EAM (force field) gives monoclinic Pd7Ag in C2/m a V/N of 15.0 Å³ per atom.
r2SCAN meta-GGA predicts that tetragonal BiGa2Ir4Nb4Sb in I-4 has a V/N of 19.2 Å³ per atom.
r2SCAN+rVV10 predicts that substitutional potassium on the barium site in monoclinic In2Ba2O5 in C2/m (25% K substitution) has a total spin moment ms of the cell of 1 Bohr magnetons and a highest spin moment of any atom of 0.573 Bohr magnetons.
SG4 gives a neutral Ni vacancy (site 2 of 4) in TiNi9Si2 in P4/mmm (48-atom cell) a N(E) within ~0.4 eV of EF of 0.606 states/eV per atom.
LAK gives a neutral hydrogen interstitial in cubic ordered Ba0.5Sr0.5Mg2 in F-43m (24-site supercell, all Δμ = 0 relative to the elemental phases) (remark: doubtful: it includes the strain energy of another functional's geometry) an E_form of -0.42 eV.
SevenNet-l3i5 (machine-learned potential) predicts that tetragonal FeYB in P4/nmm has a lowest zone-center optical phonon frequency (negative if imaginary) of 106.3 cm⁻¹.
DFT-LDA gives substitutional nickel on the cobalt site (6-fold site) in cubic Co7Hf4Ge6 in Im-3m (1-in-14 replacement) (remark: doubtful: it includes the strain energy of another functional's geometry) a substitutional energy of 0.33 eV.
DFT (PBEsol) gives tetragonal AuPt3Zr2Hf2 in I4mm a V/N of 18.5 Å³ per atom.
EV93 predicts that a neutral vacant platinum site (site 1 of 3) in orthorhombic NiPt5Ge4 in Amm2 (supercell size: 30 atoms) has a N(E) within ~0.4 eV of EF of 0.397 states/eV per atom.
DFT (PBEsol) predicts that Ca substituting for Gd in Mg3Gd in Fm-3m (1 in 8) (remark: not the ground state) has a lattice constant a of 7.293 Å, an average nearest-neighbor distance at the 8-coordinate dopant site of 3.165 Å and a change in average atomic volume of 0.567 %.
r2SCAN meta-GGA predicts that orthorhombic InMg5 in Amm2 has a V/N of 22.5 Å³ per atom.
HSE06+D3 predicts that an atomically thin sheet of orthorhombic AlOCl in Pca21 (number of layers: 2) has a me* of 0.47 m_0.